crystal; space group; system; functional; remark; result
the Ru adatom on Ru/Si-terminated CsCl-type RuSi(110); -; ideal cut; RPBE + transition-state theory with r2SCAN vibrations; "the same calculation in r2SCAN missed its lab check on pure metals' adatoms; its lowest form is Ru on Si's site plus Si adatom; uses lower magnetic states in which it wasn't relaxed"; "log10 of the surface-defect hopping diffusivity in cm²/s at 300 °C, parallel to [001] -10.8; log₁₀ δD (surface mass transport, cm³/s, 100 °C, along [001], stoichiometric) -58.5; log₁₀ δD (surface mass transport, cm³/s, 300 °C, along [001], stoichiometric) -41.3; log₁₀ δD (surface mass transport, cm³/s, 400 °C, along [001], stoichiometric) -36.6"
Al2 Y1; Fd3̄m; yttrium self-interstitial (Yᵢ); RPBE + transition-state theory with r2SCAN vibrations; "the same calculation in r2SCAN missed its lab check on diffusion in compounds; its lowest form is Y on Al's site plus Al interstitial; a lower path may exist"; log10 of the defect diffusion coefficient in cm²/s at 300 °C -16.6